First-principles data

formula  space group  case  functional  remark  result
low quartz (silica)  -  defect pair of O-site N and an interstitial H atom, charge +1, spin 1/2, about C1 symmetry, nucleus: H with 1 N at 1.03 Å, part of the defect, 1.03 Å from the atom with the most spin  r2SCAN on HSE06 geometries  -  ¹H Fermi contact coupling -59.1 MHz; axial component b of the ¹H hyperfine tensor (with A∥ = a + 2b) 27.3 MHz; spin-up minus spin-down electron count in the atom's Voronoi cell 0.044 electrons
InGaZnO$_{4}$ in the amorphous state  -  O atom (bonded to 1 In and 3 Zn; 3.25 Å from the defect) at interstitial H (charge -1; as H on metal; nearest metals Ga at 1.7 Å, Zn at 1.7 Å, Zn at 2.8 Å, Ga at 3.1 Å and Zn at 3.2 Å)  LAK on r2SCAN geometries  such values missed their lab check; a learned potential made the glass; usually not the lowest form at this charge  ¹⁷O quadrupolar coupling constant C_Q 2.53 MHz
ordered Hf$_{0.5}$Zr$_{0.5}$O$_{2}$  Pc  defect pair of Zr-site Al and an interstitial H atom, polar orthorhombic phase, Hf and Zr in alternate (001) planes, charge -2, atom: O with 1 Al at 2.00 Å, 2 Hf at 2.10 to 2.24 Å and 1 Zr at 2.39 Å, 2.0 Å from the defect  PBEsol ΔSCF on r2SCAN geometries  such values missed their lab check  O 1s XPS chemical shift vs. the equivalent site in the defect-free crystal -0.53 eV; O 1s binding energy minus its site-averaged value in the defect-free lattice -0.31 eV
C  Fd-3m  O on C's site, charge -1, spin 1/2, about Cs symmetry, nucleus: C with 3 C at 1.47 to 1.49 Å, with the most spin  r2SCAN on HSE06 geometries  -  spin-up minus spin-down electron count in the atom's Voronoi cell 0.553 electrons
amorphous HfO2 with 6.7 OH per nm²  -  surface Hf atom (bonded to 6 O, and to Cl of the adsorbate; 1.3 Å below the adsorbate-free surface's top heavy atom) beside reacted Si(nPr)Cl3 (split into C3H7Cl2Si (on O) and Cl (on Hf)), coverage 0.84 per nm²  HSE06 ΔSCF on r2SCAN+rVV10 geometries  its lab check passed, but had no case like this; one small patch, and a learned potential made the glass; its calibration, in a metal, may not carry over; other products may be lower; less sure for a transition metal in a compound  Hf 4f7/2 BE (vs. E$_{vac}$ of the adsorbate-free surface, one-point calibration to experiment) 21.49 eV
the reaction cyclo[C(CHCH)CHCHCHCHCH]* → cyclo[C(CHCH)CCHCHCHCH]* + H* on Ru(10-15)  -  -  rev-vdW-DF2  this method missed its lab check  reaction barrier measured from the adsorbed reactant 0.75 eV
gas-phase bond fission of NiI$_{2}$ yielding NiI + I  -  -  B2GP-PLYP-D3(BJ)//ωB97X-D3(BJ)  not checked against measurements  BDE at 0 K 1.86 eV
loss of a C atom from CCCHCHCC* to the Mo(110) surface, leaving CCHCHCC* + C*  -  -  RPBE//rev-vdW-DF2  -  reaction barrier measured from the adsorbed reactant 1.23 eV